Compound & Case & Theory & Remark & Minimum interatomic distance between Mo of the adsorbed molecule and O of the substrate surface [Å] & Minimum interatomic distance between Cl of the adsorbed molecule and Zr of the substrate surface [Å] & Minimum interatomic distance between Cl of the adsorbed molecule and H of the substrate surface [Å] & Maximum Mo-Cl bond strain in the molecule on adsorption [%] & net QTAIM (Bader) charge of the adsorbed species [e] \\
\hline
hydroxylated monoclinic ZrO2(-111), with 4.5 bridging OH per nm² & MoOCl4 adsorbed, 1.33 nm² cell & r2SCAN+rVV10 & includes a rearrangement of the surface & 2.06 & 2.64 & 2.12 & 14 & -0.42 \\